Simulation summary

Compound & Symmetry & System & Theory & Remark & Result \\
\hline
hydroxylated monoclinic HfO2(-111), with 2.3 terminal OH and 2.3 bridging OH per nm² & - & reaction O-H* + SiMe3(NMe2) → O-SiMe3* + HNMe2 (first ligand exchange), 1.31 nm² cell & ωB97M-V//r2SCAN+rVV10 & not checked against measurements; other bonds change too & reaction energy (from the separated reactants to the separated products) -1.17 eV; reaction energy (from the separated reactants to the adsorbed products, before desorption) -1.60 eV; desorption energy of the gaseous product 0.42 eV \\
gaseous SnO(OH)2 & - & name: dihydroxooxotin & ωB97M-V//ωB97X-D3(BJ) & - & Sn 5s share of the extra electron's orbital in the relaxed anion 33 %; O 2p share of the extra electron's orbital in the relaxed anion 30 %; Sn 5p share of the extra electron's orbital in the relaxed anion 28 %; share of the extra electron's orbital in the relaxed anion that lies outside the free atoms' occupied shells 5 %; root-mean-square radius of the extra electron's orbital in the relaxed anion 1.9 Å \\
Si2ON2 & Cmc21 & Hf on Si's site & DD-RSH-CAM & - & distance from the Hf atom to its nearest neighbour, O (charge -3) 2.06 Å; displacement of the Hf atom from the lattice site (charge -3) 0.53 Å \\
Pt & Fm-3m & Mg migration by the vacancy mechanism, path: the lowest for long-range travel, on Pt's site, paired with a vacancy of Pt & DFT-PBEsol & - & migration barrier 1.33 eV \\